Simulation summary

At the RPBE//rev-vdW-DF2 level, the reaction Rh(EtCp)(cod)* → Rh(cyclo[CCH2CH2CHCHCH2CH2CH])(EtCp)* + H* on Rh(211) precovered with 7.9 NH per nm² (1.78 nm² cell, cod: 1,5-cyclooctadiene) (remark: it binds differently on the clean surface) shows a ΔE_TS relative to the clean surface (gas-phase reference for both) of 0.75 eV. According to optB88-vdW//rev-vdW-DF2, Mo((CH3)3CN)2Cl2(ads) → Mo((CH3)3CN)2Cl(ads) + Cl(ads) on the Mo(110) surface precovered with 11.4 H atoms per nm² (1.75 nm² surface supercell) (remark: the same calculation in rev-vdW-DF2 missed its lab check on clean surfaces' barriers; the barrier may be too high, as the path starts above the reactants' lowest state; the clean surface's value is doubtful) has a ΔE_TS relative to the clean surface (gas-phase reference for both) of 1.61 eV. At the optB88-vdW//rev-vdW-DF2 level, adsorbed TaF5 reacting with adsorbed H to give adsorbed TaF4 plus adsorbed HF on the Al-terminated (110) surface of Al3Ta precovered with 17.2 H per nm² (1.4 nm² surface supercell) (remark: the same calculation in rev-vdW-DF2 missed its lab check on clean surfaces' barriers; the barrier may be too high, as the path starts above the reactants' lowest state; the surface itself rearranges; the layer rearranges into a higher form than its reference, and a lower one may exist; the search may have missed a lower arrangement of the layer; may include a further rebuilding of the surface; only an estimate, as no saddle converged; it binds differently on the clean surface) shows a ΔE_TS relative to the clean surface (gas-phase reference for both) of 3.06 eV. According to r2SCAN+rVV10//rev-vdW-DF2, the reaction Ru(CH2CHCHCH2)(PhEt)* → Ru(CH2CHCHCH)(PhEt)* + H* on Ru(0001) precovered with 7.5 CO per nm² (1.59 nm² cell, PhEt: ethylbenzene) (remark: the same calculation in rev-vdW-DF2 missed its lab check on clean surfaces' barriers; the clean surface was searched harder than the layer) has a ΔE_TS relative to the clean surface (gas-phase reference for both) of 1.43 eV. According to optB88-vdW//rev-vdW-DF2, the reaction SiHCl3* → SiHCl2* + Cl* on Co/Si-terminated CoSi(100) precovered with 4.3 PF3 per nm² (1.17 nm² cell) (remark: the same calculation in rev-vdW-DF2 missed its lab check on clean surfaces' barriers; the saddle has no imaginary mode on a rigid slab; an earlier saddle may be higher; it binds differently on the clean surface) has a ΔE_TS relative to the clean surface (gas-phase reference for both) of 1.54 eV. According to optB88-vdW//rev-vdW-DF2, Al(CH3)2Cl* → Al(CH3)2* + Cl* on Al/Ni-terminated NiAl(110) with 2.4 acac per nm² (1.64 nm² cell, acac: acetylacetonate) (remark: the same calculation in rev-vdW-DF2 missed its lab check on clean surfaces' barriers; the saddle has no imaginary mode on a rigid slab; the clean surface's cell may differ in width) has a ΔE_TS relative to the clean surface (gas-phase reference for both) of -0.29 eV. At the r2SCAN+rVV10//rev-vdW-DF2 level, cleavage of SiH3Cl* into SiH2Cl* + H* on a CoSi2(111) slab terminated by Si and pre-covered by 0.7 iPr-dad per nm² (1.49 nm² cell, iPr-dad: 1,4-diisopropyl-1,4-diazabutadiene) (remark: the same calculation in rev-vdW-DF2 missed its lab check on clean surfaces' barriers; the saddle is mainly another motion than the bond's breaking; the clean surface's cell may differ in width; DFT didn't follow the whole path; the clean surface's value is doubtful) shows a ΔE_TS relative to the clean surface (gas-phase reference for both) of -0.10 eV. At the optB88-vdW//rev-vdW-DF2 level, the reaction Ni(CH2CHCH2)(Cp)* → Ni(Cp)* + CH2CHCH2* on Ni-terminated δ-Ni2Si(100) (axes b < a < c) precovered with 3.8 Cl per nm² (1.05 nm² cell) (remark: the same calculation in rev-vdW-DF2 missed its lab check on clean surfaces' barriers; the barrier may be too high, as the path starts above the reactants' lowest state; the layer rearranges into a higher form than its reference, and a lower one may exist; the clean surface's value is doubtful) shows a ΔE_TS relative to the clean surface (gas-phase reference for both) of 1.08 eV. According to rev-vdW-DF2, the reaction Ni(acac)2* → Ni(CH3C(O)CHC(CH2)O)(acac)* + H* on Ni/Si-terminated NiSi(111) precovered with 3.9 I per nm² (1.54 nm² cell, acac: acetylacetonate) (remark: this method missed its lab check on clean surfaces' barriers; it binds differently on the clean surface) has a ΔE_TS relative to the clean surface (gas-phase reference for both) of 1.48 eV. According to RPBE//rev-vdW-DF2, the surface reaction HCOOH(ads) → HCOO(ads) + H(ads) on Cp-covered Ir(211) (1.6 Cp nm⁻²) (1.82 nm² surface supercell) (remark: the clean surface's cell may differ in width) has a ΔE_TS relative to the clean surface (gas-phase reference for both) of 0.04 eV. According to rev-vdW-DF2, H transfer to the surface (SiH4* → SiH3* + H*) on the Si-terminated (112) slab of tetragonal MoSi2 with a preadsorbed I layer of 6.5 atoms nm⁻² (1.24 nm² surface supercell) (remark: this method missed its lab check on clean surfaces' barriers; the layer has a lower arrangement that the search missed; the surface itself rearranges; it binds differently on the clean surface) has a ΔE_TS relative to the clean surface (gas-phase reference for both) of 0.67 eV. According to RPBE//rev-vdW-DF2, the reaction SiH3CH3* → CH3* + SiH3* on Si-terminated NiSi2(111) precovered with 5.2 CH3 per nm² (1.15 nm² surface supercell) (remark: it binds differently on the clean surface) has a ΔE_TS relative to the clean surface (gas-phase reference for both) of 0.62 eV.